Computed values

α-cristobalite SiO2(101) surface with 4.9 single silanol groups per nm², band of the C-H stretch of CH bonded to two C and Hf (10 modes per cell) at the reacting site after the step O-H* + HfCp2Me2 → O-Hf(C5H5)2Me* + CH4, 1.6 nm² cell; rev-vdW-DF2 (remark: the product may have lower forms); mean bond distance of the stretching bonds: 1.089 Å